Zr2Rh/H-terminated diamond (100) metal-semiconductor junction / r2SCAN with HSE06 band edges (remark: this method failed its lab check) / electron barrier 4.07 eV / hole barrier 1.23 eV
P-3m1 Mg(OH)2(0001) on Fm-3m Pd(111) / r2SCAN+rVV10 (remark: an idealized interface; this method failed its lab check) / inverse interface capacitance with relaxed ions -3.9 m²/F / added equivalent oxide thickness with relaxed ions -1.4 Å
1L arsenene on an IrTe2 electrode / r2SCAN+rVV10 with HSE06 band edges (remark: this method failed a lab check: a barrier's change between two contacts, against spectra) / electron barrier 0.961 eV / hole barrier 1.143 eV
ScCo on 6H-SiC(000-1) / r2SCAN with HSE06 band edges (remark: this method failed its lab check) / electron barrier 1.76 eV / hole barrier 1.15 eV
PtSi on ZnS(110) / r2SCAN with HSE06 band edges (remark: this method failed a lab check: a barrier's change between two contacts on one III–V crystal; this method failed a lab check: a barrier's change between two nitrides or other such compounds on Si or Ge) / electron barrier 1.71 eV / hole barrier 1.64 eV
P21/m HfSe3(001) on P21/c LaTaO4(001) / r2SCAN+rVV10 with HSE06 band edges / valence offset (film less substrate) 1.07 eV / conduction offset (film less substrate) -3.10 eV
TiO2 (101) [P42/mnm] covered by Ti5Al2C3 (0001) [R-3m] / r2SCAN+rVV10 (remark: this method failed a lab check: work of separation) / work of separation 3.50 J/m²
CaCrO4 (100) [I41/amd] covered by HfO2 (101) [P42/nmc] / r2SCAN+rVV10 / work of separation 1.09 J/m² / shortest distance across 2.12 Å / interface dipole -0.02 eV
CuGaS2 (110) [I-42d] on an AlP (110) [F-43m] substrate / r2SCAN+rVV10 with dielectric-dependent hybrid r2SCAN band edges / valence offset (film less substrate) 0.42 eV
NaMgAs (001) [P4/nmm] covered by Nb2B3 (010) [Cmcm] / r2SCAN+rVV10 (remark: this method failed a lab check: work of separation) / work of separation 0.73 J/m²
CuAlSe2 (110) [I-42d] on a MgGeP2 (110) [I-42d] substrate / HSE (remark: not checked against measurements) / valence offset (film less substrate) 0.13 eV / conduction offset (film less substrate) 0.36 eV
LaOF (101) [P4/nmm] on a Mg2Sn (111) [Fm-3m] substrate / r2SCAN+rVV10 with HSE06 band edges / valence offset (film less substrate) -4.35 eV / conduction offset (film less substrate) 2.01 eV
NiSi2/CdSe (000-1) metal-semiconductor junction / r²SCAN / interface energy 0.95 J/m²
Al_Ge substitutional impurity at the TiGe2(010)∥Ge(001) interface, 1.24 x 10^14 cm^-2 / r²SCAN (remark: the contact is strongly strained; an idealized interface; this method failed its lab check) / energy relative to the main interface site (in place of Ge, in the interior of TiGe2) 0.06 eV
WSe2/MoxW1−xSe2 (x = 0.25) bilayer / r2SCAN+rVV10 / binding energy 17.48 meV/Å² / spacing 3.55 Å / interface dipole -0.022 eV
CuBSe2 (103) [I-42d] on a RuP2 (001) [Pnnm] substrate / r2SCAN+rVV10 with HSE06 band edges / valence offset (film less substrate) -0.25 eV / conduction offset (film less substrate) 1.05 eV